Calculated properties

With r2SCAN+rVV10, we obtain for a SnS-type SnSiSSe monolayer with Si and Se on top and Sn and S on the bottom (in a form with the cell's two metals shifted opposite ways, on the polar form's lattice) (remark: not checked against measurements; the gap closes away from the polar form, so it's sensitive to the k-mesh) an energy relative to the polar form of 234.24 meV per 4-atom cell. With r2SCAN+rVV10, we obtain for a SnS-type PbGeSSe monolayer with Ge and Se on top and Pb and S on the bottom (in a form with the polar displacement along the diagonal, on its own relaxed lattice) (remark: not checked against measurements) an energy relative to the polar form of 19.87 meV per 4-atom cell. With r²SCAN, we obtain for a SnS-type PbSnSSe monolayer with Sn and S on top and Pb and Se on the bottom (in a form with no polar shift, on its own relaxed lattice) (remark: not checked against measurements) an energy relative to the polar form of 87.49 meV per 4-atom cell. Calculations on an SnS-type monolayer of PbSnSe2 (Sn and Se above, Pb and Se below) (in a form with no polar shift, on the polar form's lattice) with HSE06 on r2SCAN+rVV10 geometries (remark: not checked against measurements) yield an energy relative to the polar form of 20.49 meV per 4-atom cell. Calculations on a SnS-type SnGeSeTe monolayer with Ge and Se on top and Sn and Te on the bottom (lowest form kept from a search in a 2×2 cell, on the polar form's lattice, space group Cmm2) with r2SCAN+rVV10 (remark: not checked against measurements; the gap closes away from the polar form, so it's sensitive to the k-mesh; only roughly relaxed, and may have returned to the polar or another known form) yield an energy relative to the polar form of 48.00 meV per 4-atom cell. Calculations on an SnS-type monolayer of SnSe (at +4% strain along the zigzag axis with the other axis held, in a form that is relaxed from a start with the two planes slid opposite ways, and the metals close together between the chalcogens, on the polar form's lattice) with r²SCAN (remark: not checked against measurements) yield an energy relative to the polar form of 204.18 meV per 4-atom cell. With r²SCAN, we obtain for an SnS-type monolayer of SnTe (at -2% biaxial strain, in a form that is relaxed from a start with the two planes slid opposite ways, and the metals close together between the chalcogens, on the polar form's lattice) (remark: not checked against measurements) an energy relative to the polar form of 114.87 meV per 4-atom cell. With DFT-LDA, we obtain for Janus monolayer SiGeSe<sub>2</sub> of SnS type with Si–Se in the top sublayer and Ge–Se in the bottom sublayer (in a form with the polar displacement turned along the zigzag axis, on the polar form's lattice) (remark: not checked against measurements; the gap closes, so it's sensitive to the k-mesh) an energy relative to the polar form of 38.35 meV per 4-atom cell. With GGA-PBEsol, we obtain for an SnS-type monolayer of SnSiSeTe (Si and Te above, Sn and Se below) (in a form that is relaxed from a start with the two planes slid opposite ways, and the metals close together between the chalcogens, on the polar form's lattice) (remark: not checked against measurements; the gap closes, so it's sensitive to the k-mesh) an energy relative to the polar form of -44.28 meV per 4-atom cell. Calculations on Janus monolayer PbGeS<sub>2</sub> of SnS type with Ge–S in the top sublayer and Pb–S in the bottom sublayer (in a form that is relaxed from a start with the two planes slid opposite ways, and the metals close together between the chalcogens, on the polar form's lattice) with r²SCAN (remark: not checked against measurements) yield an energy relative to the polar form of 332.35 meV per 4-atom cell. Calculations on an SnS-type monolayer of Si2SSe (Si and S above, Si and Se below) (in a form with no polar shift, on its own relaxed lattice) with GGA-PBEsol (remark: not checked against measurements; the gap closes away from the polar form, so it's sensitive to the k-mesh; the gap closes, so it's sensitive to the k-mesh) yield an energy relative to the polar form of 79.00 meV per 4-atom cell. With r2SCAN+rVV10, we obtain for a SnS-type SiGeSeTe monolayer with Si and Te on top and Ge and Se on the bottom (in a form that is relaxed from a start with the two planes slid opposite ways, and the metals close together between the chalcogens, on the polar form's lattice) (remark: not checked against measurements; the gap closes away from the polar form, so it's sensitive to the k-mesh) an energy relative to the polar form of -358.20 meV per 4-atom cell. Calculations on Janus monolayer SnGeSe<sub>2</sub> of SnS type with Ge–Se in the top sublayer and Sn–Se in the bottom sublayer (in a form with the polar displacement turned along the zigzag axis, on the polar form's lattice) with r²SCAN (remark: not checked against measurements) yield an energy relative to the polar form of 440.73 meV per 4-atom cell.